Simulation summary

According to PBE, the neutral V_Ag defect in AgF2H [No. 166] (52-atom cell) has a computed largest eigenvalue gap in the neighborhood of the Fermi level of 1.956 eV and a computed energy gap between occupied and unoccupied states of 0.000 eV.